tetragonal Zr3Ti3In2C2 in P-4m2, No. 115
functional: LAK
density of states within about 0.2 eV of the Fermi level: 0.577 states/eV per atom